rev-vdW-DF2 run on α-cristobalite SiO2(101) slab bearing 4.9 single silanols (≡Si-OH) per square nanometer of surface, band of the O-H stretch of hydrogen-bonded OH bonded to Si (the higher in wavenumber of 2 such; one mode per cell) at the reacting site after the step O-H* + Hf(OiPr)4 → O-Hf(OiPr)3* + iPrOH, cell covering 1.6 square nanometres (remark: the product may have lower forms) finished: mean length of the stretching bonds = 0.990 Å